Calculated properties

Q: What does ωB97X-D3(BJ) give for gaseous TeEtF⁺ (doublet, cation of: ethylfluorotellurium)?
A: The Te–C distance (center to ligand) is 2.097 Å, the Te–F distance is 1.853 Å and the angle C-Te-F is 95 deg.